formula  space group  theory  result
La2Ni5Zn5  Pmmm  r2SCAN meta-GGA  unscreened plasma energy of free electrons 4.34 eV; least unscreened plasma energy over polarisations 3.21 eV; lowest plasmon 12.40 eV; plasmonic quality −ε1/ε2 at 633 nm 0.33; sunlight absorbed by an opaque piece 37 %; daylight through a 10 nm film 32 %
Li4Hg  I4/m  r2SCAN meta-GGA  unscreened plasma energy of free electrons 6.17 eV; least unscreened plasma energy over polarisations 6.05 eV; lowest plasmon 7.28 eV; plasmonic quality −ε1/ε2 at 633 nm 2.7; sunlight absorbed by an opaque piece 20 %; daylight through a 10 nm film 54 %
orthorhombic CsCd₂  Imma, No. 74  r2SCAN meta-GGA  unscreened plasma energy of free electrons 2.87 eV; least unscreened plasma energy over polarisations 2.54 eV; lowest plasmon 6.31 eV; sunlight absorbed by an opaque piece 48 %; daylight through a 10 nm film 35 %; width of hyperbolic range 0.00 eV
Sr3ScTa2O9  P-3m1  r2SCAN meta-GGA  unscreened plasma energy of free electrons 3.01 eV; least unscreened plasma energy over polarisations 2.93 eV; lowest plasmon 1.42 eV; width of clear window above plasmon 3.59 eV; sunlight absorbed by an opaque piece 70 %; daylight through a 10 nm film 94 %
tetragonal Sc₂ZrGaO  P4/mmm, No. 123  r2SCAN meta-GGA  unscreened plasma energy of free electrons 3.70 eV; lowest plasmon 9.20 eV; sunlight absorbed by an opaque piece 46 %; daylight through a 10 nm film 22 %; width of hyperbolic range 0.00 eV; mean interband ε2 from 800 to 2500 nm 22
tetragonal MnFe₂Zn  P4/mmm, No. 123  r2SCAN meta-GGA  unscreened plasma energy of free electrons 5.98 eV; least unscreened plasma energy over polarisations 5.67 eV; lowest plasmon 13.49 eV; plasmonic quality −ε1/ε2 at 633 nm 0.27; sunlight absorbed by an opaque piece 37 %; daylight through a 10 nm film 27 %
orthorhombic ScZnAlSn  Pmmm, No. 47  r2SCAN meta-GGA  unscreened plasma energy of free electrons 6.05 eV; least unscreened plasma energy over polarisations 5.90 eV; lowest plasmon 14.55 eV; sunlight absorbed by an opaque piece 37 %; daylight through a 10 nm film 13 %; width of hyperbolic range 0.00 eV
orthorhombic Cu₅ZnGe  Cmmm, No. 65  r2SCAN meta-GGA  unscreened plasma energy of free electrons 6.58 eV; least unscreened plasma energy over polarisations 6.08 eV; lowest plasmon 13.50 eV; plasmonic quality −ε1/ε2 at 633 nm 1.4; sunlight absorbed by an opaque piece 26 %; daylight through a 10 nm film 36 %